Simulation summary

1. (101)-oriented InTe surface in I4/mcm, #140, 8.1 Å thick: SevenNet-l3i5 (machine-learned potential) surface formation energy 0.3 J/m2
2. (110)-oriented Fe₂MnNi₃ surface in Pmmm, #47, 8.1 Å thick: DFT (PBEsol) near-Fermi-level density of states (DOS, window half-width ≈ 0.2 eV) 0.939 states/eV per atom, spin polarization around the Fermi energy -35.28 %, largest atomic spin magnetic moment 3.562 Bohr magnetons